Q: What does r2SCAN give for K$_{2}$Ag$_{2}$SeTe (space group P$\bar{6}$m2)?
A: The theoretical energy gap is 0.27 eV.

Q: What does HSE06 give for YLiO$_{2}$ (space group P6$_{3}$/mmc)?
A: The theoretical energy gap is 4.86 eV.

Task: estimate the PBEsol result for Ti$_{5}$In (space group P2/m).
Answer: theoretical energy gap 0.00 eV

Task: estimate the r2SCAN result for ZrTiPt2Si2 (space group P-4m2).
Answer: theoretical energy gap 1.20 eV

Q: What does r²SCAN+D3(BJ)-ATM+SOC give for CsK2AsO4 (space group I-42m) (at 5 GPa)?
A: The theoretical energy gap is 4.76 eV.

Q: What does HSE12s give for ordered Cs$_{0.5}$Rb$_{0.5}$Br (space group P$\bar{6}$m2) ((1,1) superlattice)?
A: The theoretical energy gap is 5.16 eV.

Q: What does HISS give for LaLuV2O8 (space group I-4m2)?
A: The theoretical energy gap is 5.38 eV.

Task: estimate the rev-vdW-DF2 result for Rb$_{2}$BaThSe$_{4}$ (space group P2/m).
Answer: theoretical energy gap 1.94 eV